DFT-r2SCAN predicts that platinum trifluoride (PtF3) [R-3c, No. 167] (remark: doubtful) has a length of lattice vector a of 5.079 Å.